First-principles data

## (100)-oriented MgCd<sub>2</sub>Se<sub>3</sub> surface (space group C2/m), 11.8 Å film
DFT (LDA) results
remark: doubtful: it includes the strain energy of another functional's geometry
surface energy: 0.7 J/m²

## ZrMo2VS8 (space group Imm2), Sc substituting for Mo, 1 in 4
DFT (r2SCAN) results
density of states within about 0.4 eV of the Fermi level: 0.391 states/eV per atom
spin polarisation near the Fermi level: 20.41 %
net spin moment of the cell: 3.564 μB
largest spin moment on one atom: 1.045 μB

## (11-20)-oriented SrNiCu<sub>2</sub> surface (space group R3m), 6.2 Å film
MS1 results
density of states within about 0.2 eV of the Fermi level: 0.602 states/eV per atom

## Y<sub>3</sub>NbO<sub>7</sub> (space group C222<sub>1</sub>)
DFT (PBEsol) results
mean electronic relative permittivity: 4.805
long-wavelength refractive index (mean over directions): 2.192

## Ba2GeO4 (space group I4/mmm), (001) surface, 12.9 Å film
hybrid DFT (HSE06) results
calculated smallest direct gap: 3.374 eV

## (11-20)-oriented Ni<sub>2</sub>AuSn<sub>4</sub> surface (space group R-3m), 4.2 Å film
r2SCAN+rVV10 results
remark: doubtful
density of states within about 0.2 eV of the Fermi level: 0.489 states/eV per atom

## Ca2LaNbO6 (space group R3), S substituting for O (next to 2 Ca, 1 La and 1 Nb), 1 in 18
rev-vdW-DF2 results
remark: doubtful: it includes the strain energy of another functional's geometry
substitution energy: 3.1 eV

## Rb<sub>3</sub>PtH<sub>5</sub> (space group P4/mbm), neutral vacant hydrogen site (VH) (6-fold site), 36-atom cell
LC-ωPBE results
remark: doubtful
calculated widest gap near the Fermi level: 5.025 eV

## WRuNi<sub>2</sub> (space group P4/mmm), neutral hydrogen in an interstitial position (H<sub>i</sub>), 32-atom cell
hybrid DFT (HSE06) results
density of states within about 0.4 eV of the Fermi level: 0.517 states/eV per atom

## Ag<sub>2</sub>In (space group Cmcm)
DFT (LDA) results
density of states within about 0.2 eV of the Fermi level: 0.276 states/eV per atom

## (110)-oriented chalcopyrite CuGaSe<sub>2</sub> surface, 4.0 Å film
PBEsol+D3 results
surface energy: 0.6 J/m²

## hcp Sn (space group P63/mmc), (0001) surface, 10.6 Å film
DFT (r2SCAN) results
density of states within about 0.2 eV of the Fermi level: 0.582 states/eV per atom

## Ag3InGa3 (space group P63/mmc), (0001) surface, 4.7 Å film
DFT (r2SCAN) results
work function: 4.4 eV

## Ba2ScZrO6 (space group Fm-3m), neutral Zr interstitial, 30-atom cell, from the pure elements
DFT (r2SCAN) results
formation energy: -4.5 eV

## InGa4Bi, (11-20) film, about 7 Å thick, with Sn for the outermost Ga
N12 results
remark: doubtful
density of states within about 0.2 eV of the Fermi level: 0.548 states/eV per atom

## NbRhPtPd (space group I-4m2), substitutional iridium on the rhodium site (IrRh), 11.1% Ir
DFT (r2SCAN) results
lattice constant a: 3.951 Å
lattice constant c: 7.775 Å
mean distance from the doped site to its 12 nearest neighbours: 2.780 Å
change in volume per atom: 0.096 %

## ZrSnS<sub>3</sub>Se (space group Pmn2<sub>1</sub>), neutral tin self-interstitial (Sn<sub>i</sub>), 24-atom cell, from the pure elements
mBEEF results
remark: doubtful: it includes the strain energy of another functional's geometry
formation energy: 0.3 eV

## RbGaCr<sub>2</sub>O<sub>8</sub> (space group C2/m), substitutional vanadium on the chromium site, 1 in 6
DFT (PBEsol) results
net spin moment of the cell: 1 μB
largest spin moment on one atom: 0.215 μB

## CoNiCu (space group P4/nmm)
EAM (force field) results
volume: 11 Å³ per atom

## V<sub>4</sub>GaC<sub>2</sub> (space group Cmcm), substitutional cadmium on the gallium site (Cd<sub>Ga</sub>), 1 in 6
r2SCAN+SOC results
density of states within about 0.4 eV of the Fermi level: 0.603 states/eV per atom

## Ca2GeS4 (space group Fddd), (010) surface, 12.1 Å film
HISS+SOC results
remark: doubtful: it includes the strain energy of another functional's geometry
surface energy: 0.6 J/m²

## HfCo<sub>5</sub> (space group F-43m)
hybrid DFT (HSE06) results
density of states within about 0.4 eV of the Fermi level: 0.617 states/eV per atom

## Ga<sub>3</sub>Al<sub>2</sub>N<sub>3</sub>As<sub>2</sub> (space group R3m)
PET-OMat-S (machine-learned potential) results
elastic constant C44: 50.55 GPa
Poisson's ratio (Hill average): 0.282
Vickers hardness (empirical estimate): 7.551 GPa

## Ag<sub>2</sub>MnGeS<sub>4</sub> (space group I-4), neutral vacant manganese site (VMn), 32-atom cell, from the pure elements
DFT (PBEsol) results
remark: doubtful
formation energy: 1.9 eV

## Ga<sub>7</sub>AsSb<sub>6</sub> (space group Imm2), substitutional tellurium on the antimony site (TeSb) (site 3 of 3), 1 in 12
DFT (r2SCAN) results
lattice constant a: 4.317 Å
lattice constant b: 30.21 Å
lattice constant c: 6.083 Å
mean distance from the doped site to its 4 nearest neighbours: 2.751 Å
change in volume per atom: 1.569 %

## (10-11)-oriented MgZn<sub>2</sub>N<sub>2</sub> surface (space group P-3m1), 10.2 Å film
HSEsol results
electron affinity: 3.1 eV

## TiMo<sub>7</sub> (space group R-3m), neutral molybdenum-on-titanium antisite (MoTi), 32-atom cell
r2SCAN+rVV10 results
density of states within about 0.4 eV of the Fermi level: 0.495 states/eV per atom

## Rh<sub>2</sub>CuAl (space group Fm-3m)
r2SCAN+D3(BJ) results
volume: 13 Å³ per atom

## Ag<sub>2</sub>Ga<sub>2</sub>SSe<sub>3</sub> (space group C2), substitutional germanium on the gallium site (GeGa), 1 in 8
hybrid DFT (HSE06) results
remark: doubtful: it includes the strain energy of another functional's geometry
substitution energy: 2.1 eV

## (11-20)-oriented Ti<sub>2</sub>AlC surface (space group R3m), 9.1 Å film
hybrid DFT (HSE06) results
remark: doubtful: it includes the strain energy of another functional's geometry
surface energy: 2.6 J/m²

## D019 WIr<sub>3</sub>
PBEsol+SOC results
density of states within about 0.4 eV of the Fermi level: 0.599 states/eV per atom

## Cs<sub>3</sub>RbTe<sub>2</sub> (space group P-4m2), neutral vacant cesium site (VCs) (site 2 of 3), 24-atom cell
DFT (r2SCAN) results
calculated widest gap near the Fermi level: 2.174 eV
calculated gap between filled and empty levels: 0.000 eV